DFT results

Task: estimate the DFT (PBE) result for an ultrathin sheet of InS.
Answer: EA 4.7 eV

Task: estimate the SCAN result for an ultrathin sheet of C (uniaxial strain of +1.2% in the sheet plane, transverse to the shortest primitive vector).
Answer: EA 4.3 eV

Q: What does r2SCAN meta-GGA give for an ultrathin sheet of BaSb2Te4 (cell parameters taken from PbSb2Te4)?
A: The EA is 4.2 eV.

Task: estimate the r2SCAN+rVV10+SOC result for a sheet of PbO (+1.5% biaxial strain in its plane).
Answer: EA 2.0 eV